DFT results

## GaN, Rh_Ga, charge +1, spin 1/2, about C1 symmetry, nucleus: Ga with 4 N at 1.94 to 1.99 Å, 3.24 Å from the atom with the most spin
PBEsol on HSE06 geometries results
CQ(⁶⁹Ga): 11.8 MHz
∫(ρ↑ − ρ↓) dV over the atom's Voronoi cell: 0.006 electrons

## β-Ga2O3 (space group C2/m), Be_Ga-S_O, charge 0, spin 1/2, on the Ga site with 4 O at a mean 1.84 Å and the O site with 3 Ga at a mean 1.91 Å, about Cs symmetry, nucleus: Ga with 5 O at 1.93 to 2.11 Å and 1 S at 2.32 Å, 2.32 Å from the atom with the most spin, mean of 2 alike
HSE06 results
remark: this charge is never the stable one
CQ(⁶⁹Ga): -7.87 MHz
ηQ: 0.87
∫(ρ↑ − ρ↓) dV over the atom's Voronoi cell: -0.002 electrons
Ns↑ − Ns↓ in the atom's PAW sphere: -0.003 electrons
atomic p spin population ρp (PAW sphere): -0.004 electrons
Nd↑ − Nd↓ in the atom's PAW sphere: 0.001 electrons